Simulation summary

According to RPBE//rev-vdW-DF2, the reaction MoCl2* → MoCl* + Cl* on Si-terminated Mo3Si(110) (remark: this method puts whole depositions too far uphill) has a surface reaction energy ΔE, each adsorbate in its own cell of -0.05 eV.
At the r2SCAN+rVV10//rev-vdW-DF2 level, the elementary step cyclo[C(CH₂CH₃)(SiH₃)CHCHCHCH]* → C5H4Et* + SiH₃* on the silicon-terminated NiSi₂(111) surface (remark: not checked against measurements) shows a surface reaction energy ΔE, each adsorbate in its own cell of -0.97 eV.
According to RPBE//rev-vdW-DF2, CHCHCHCHC(a) → CHCHC(a) + C₂H₂(a) on the molybdenum (321) surface (remark: not checked against measurements) has a surface reaction energy ΔE, each adsorbate in its own cell of -0.88 eV.
According to r2SCAN+rVV10, the reaction Si-CH3 + NH3 → Si-NH2 + CH4 of one molecule with one Si-CH3 bond in organosilica glass (SiCOH) with Si:CH3 = 3:1 (model composition Si₃₀C₁₀O₅₅H₃₀) (at one 1.83 Å bond picked as typical, with the attacked Si bonded to 3 O and 1 C, and the leaving C to 3 H and 1 Si at angles of 109°, 111° and 112° to the bond) (remark: this method missed its lab check on reaction energies; the glass is a bond-switching model) has a reaction energy (relative to the gas-phase molecule and pristine glass, by-product in the gas phase, negative if exothermic) of -0.68 eV.
At the r2SCAN+rVV10//rev-vdW-DF2 level, the surface reaction Ru(CH₃)Cl(CO)₃(ads) + H(ads) → RuCl(CO)₃(ads) + CH₄(ads) on Ru(0001) (remark: this method puts whole depositions too far uphill) shows a surface reaction energy ΔE, each adsorbate in its own cell of -0.29 eV.
At the optB88-vdW//rev-vdW-DF2 level, SiClOCH₃_ads → SiOCH₃_ads + Cl_ads on silicon-terminated NbSi₂(101̄2) (remark: not checked against measurements) shows a surface reaction energy ΔE, each adsorbate in its own cell of -0.48 eV.
At the r2SCAN on r2SCAN+rVV10 geometries level, the reaction Si-O + H2 → Si-H + H-O of one molecule with one Si-O bond in SiO₂ in non-crystalline form (at one 1.64 Å bond picked for a low product, with the attacked Si bonded to 4 O, and the leaving O to 2 Si at an angle of 157° to the bond) (remark: the same calculation in r2SCAN+rVV10 missed its lab check on reaction energies; a learned potential made the glass) shows a net reaction energy E_rxn (reference: molecule in vacuum and empty glass matrix, negative values favorable) of 0.36 eV.
At the RPBE//rev-vdW-DF2 level, the reaction Ni(EtCp)2* + H* → Ni(EtCp)* + EtCpH* on Ni-terminated δ-Ni2Si(100) (axes b < a < c) (EtCpH: 1-ethylcyclopentadiene) (remark: this method puts whole depositions too far uphill) shows a surface reaction energy ΔE, each adsorbate in its own cell of -1.97 eV.
At the ωB97M-V//r2SCAN+rVV10 level, the reaction O-[C3H9Si]* + Hf(NMe2)4 → O-Hf(NMe2)3* + [C3H9Si]NMe2 (Hf(NMe2)4 = tetrakis(dimethylamido)hafnium) at a full inhibitor layer of (diethylamino)trimethylsilane (bound by SiMe3(NEt2) + H* → SiC3H9* + C4H11N; 2.5 per nm²), less one molecule per cell, on a-HfO₂ (6.7 OH/nm²) (1.19 nm² cell) (remark: not checked against measurements; one patch of a glass that a learned potential made; other bonds change too) shows a reaction energy before product desorption, relative to the separated reactants of -1.55 eV and a ΔE_rxn (separated reactants → separated products) of -0.52 eV.
According to rev-vdW-DF2//r2SCAN+rVV10, the reaction SiHCl* → SiCl* + H* (decomposition of an adsorbed fragment; the group's H moves to a surface Si atom that is bonded to its site) bridging neighbouring atoms of two dimers in one row (Si and Si) on (001)-(2×1) surface of Si, clean away from the reaction site (2.36 nm² cell) (remark: not checked against measurements) has a best-site reaction energy to the product, among the sites sampled of -0.59 eV.
According to ωB97M-V//r2SCAN+rVV10, the reaction O-H* + SiMe2(C2H4CF3)(NMe2) → O-SiMe2(C2H4CF3)* + HNMe2 (SiMe2(C2H4CF3)(NMe2) = (dimethylamino)dimethyl(3,3,3-trifluoropropyl)silane) on amorphous Al2O3 with 7.2 OH per nm² (1.11 nm² cell) (remark: not checked against measurements; one patch of a glass that a learned potential made; the slab has a lower form) has a ΔE_rxn (separated reactants → separated products) of -1.32 eV.
At the optB88-vdW//rev-vdW-DF2 level, the reaction iPr-amd* + O* → CH3CH(CH2)NC(CH3)NCH(CH3)CH3* + OH* on Co(0001) (iPr-amd: N,N'-diisopropylacetamidinate) (remark: not checked against measurements) shows a surface reaction energy ΔE, each adsorbate in its own cell of 0.30 eV.
According to optB88-vdW//rev-vdW-DF2, the reaction HCl* → Cl* + H* on Si-terminated C54-TiSi2(111) precovered with 10.3 Cl per nm² (1.36 nm² cell) (remark: not checked against measurements; the surface itself rearranges; the layer rearranges into a lower form than its reference; an adsorbed state may be short-lived; the layer has a lower arrangement that the search missed; may include a further rebuilding of the surface) has a surface reaction energy ΔE, each adsorbate in its own cell of -0.65 eV.
At the r2SCAN+rVV10//rev-vdW-DF2 level, the reaction AlCpCl2* → AlCpCl* + Cl* on Al/Rh-terminated RhAl(110) (remark: this method puts whole depositions too far uphill) shows a surface reaction energy ΔE, each adsorbate in its own cell of -0.11 eV.
According to optB88-vdW//rev-vdW-DF2, the reaction cyclo[CCCHCHCHCH]* + O* → cyclo[CCCCHCHCH]* + OH* on Rh(211) (remark: not checked against measurements) has a surface reaction energy ΔE, each adsorbate in its own cell of 0.13 eV.
At the RPBE//r2SCAN+rVV10 level, the reaction H* + H* → H2(g) (recombinative desorption) at two neighbouring top atoms (Ga-H and Ga-H) on H-covered GaN(0001), strained by −3.0% in its plane (H on three top atoms in four, 0.99 nm² cell) (remark: not checked against measurements) shows a reaction energy to the separated products of 1.98 eV, a reaction energy to the adsorbed products, before desorption of 2.05 eV and a desorption energy of the gaseous product of -0.07 eV.